DFT results

When one added water molecule (whole or as two hydroxyls) in amorphous In-Ga-Zn oxide (In:Ga:Zn = 1:4:1) (at a site beside a void where it rests at charge 0 as two hydroxyls, with O bonded to Ga at 1.97 Å, In at 2.19 Å, and O bonded to Ga at 1.97 Å, Ga at 2.04 Å, Zn at 2.44 Å) is calculated with HISS (remark: a learned potential made the glass; not checked against measurements, and a related check on crystals missed; one site in one model; includes a lasting rearrangement of the glass), the E(2 OH) − E(intact molecule) is -0.24 eV.